We ran r²SCAN on an O atom (bonded to 4 In; 2.59 Å from the defect) at an O vacancy with one H 4.4 Å away (charge -1; as H on metal; the missing O was bonded to 2 In and 2 Zn; the metals nearest to the vacant site are In at 1.8 Å, In at 2.0 Å, Zn at 2.2 Å, Zn at 3.2 Å and In at 3.5 Å) in amorphous In-Zn mixed oxide with a molar In-to-Zn ratio of 2:1 (remark: not checked against measurements; a learned potential made the glass; the structure isn't a minimum in HSE06; it may ionize in a larger cell; metals trap two of the electrons, and in HSE06 such forms are almost never as stable as charge +1; without the cell's charged background, about 0.2 eV higher per unit of positive charge; with the core hole its sign may differ) and found that its initial-state O 1s core-level binding energy shift relative to the O average in the defect-free film is -0.34 eV and its initial-state ΔBE(O 1s) vs. the same atom without the defect is -0.13 eV.

When a single Cr adatom on Pt(100) is calculated with transition-state theory on PBEsol with r2SCAN+rVV10's prefactor (remark: the same calculation in r2SCAN+rVV10 missed its lab check on barriers; the prefactor is assumed, and may be tenfold off), the rate constant kex(25 °C) per path for exchange with a surface atom is 71000 s⁻¹, the rate constant kex(100 °C) per path for exchange with a surface atom is 2.6e+06 s⁻¹, the rate constant kex(250 °C) per path for exchange with a surface atom is 1.5e+08 s⁻¹ and the rate constant kex(400 °C) per path for exchange with a surface atom is 1.5e+09 s⁻¹.

When the reaction Ti(C6H6)2* → Ti(cyclo[CCHCHCHCHCH])(C6H6)* + H* on Si-terminated TiSi(210) (axes b < c < a) is calculated with harmonic transition-state theory on optB88-vdW//rev-vdW-DF2 (remark: the same calculation in rev-vdW-DF2 missed its lab check on barriers; an adsorbate's ring lies on the surface, and has nearly left its metal), the log10(k_rev/s⁻¹) at 300 °C, per site at unit coverages is 5.8.

When the band of the antisymmetric O-C stretch of CH bonded to two O (mixed with the bend of CH bonded to two O; one mode per cell) at the reacting site after the step O-Ru(C5H5)* + HCOOH → O-Ru(O2CH)* + CpH (earlier: RuCp2 binds at O-H and loses Cp as CpH) on Q³ α-cristobalite SiO2(101) surface (4.9 SiOH nm⁻²) (1.6 nm² surface cell) is calculated with rev-vdW-DF2 (remark: not checked against measurements; the product may have lower forms), the out-of-plane IR intensity per cell is 0.1 km/mol.